DFT results

## reaction Rh(CH2CHCH2)(CO)2* + O* → Rh(CO)2* + CH2CH(CH2)O* on the Rh(100) surface
optB88-vdW//rev-vdW-DF2 results
remark: this method puts whole depositions too far uphill
reaction energy (each species adsorbed separately): 0.16 eV